Simulation summary

- CuAu-I ordered In₀.₅Ga₀.₅As, V_As-Be_Ga, ordered model with (001) planes alternately In and Ga (mostly random in practice), defect charge +2, symmetry Cs: PBEsol at r2SCAN's lattice mean distance from Be to 3 As neighbours (for the defect's Be, 64-site cell, one k-point) 2.230 Å
- amorphous 1:2:1 indium-gallium-zinc oxide, O atom (neighbours Ga at 1.93 Å (which has 5 O), Ga at 1.95 Å (4 O), Zn at 1.98 Å (4 O), Zn at 2.16 Å (5 O)), defect-free, melt-quenched sample 5, broadened by 1 eV, energy scale aligned to the experimental peak of ZnO: LAK with a full core hole on r2SCAN geometries (remark: not checked against measurements; a learned potential made the glass) peak cross-section of the O K-edge absorption (the only peak) 1.22 Mb
- NbN/Hf₀.₅Zr₀.₅O₂/NbN capacitor (polar Pca2_1 (001) film, (110) electrodes, short-circuited), 8-cation-layer ordered-alloy film, NaCl-type NbN coherently strained to it, single domain, atomically abrupt interfaces, cubic fluorite as the polarization reference: RPBE on r2SCAN+rVV10 geometries (remark: the same calculation in HSE06 missed its lab check) electron barrier (interface that the polarization points toward) 0.30 eV
- Rh atom dissolved interstitially in amorphous TiSi₂O₆, total charge +1, sample mean over the set of cells: r2SCAN (remark: a learned potential made the glass) Bader charge of Rh (at the transition state of migration) 0.72 e, net spin moment (at the transition state of migration) 1 μB, distance from Rh to its nearest atom (at the transition state of migration) 2.12 Å, strain energy of the glass (at the transition state of migration) 0.81 eV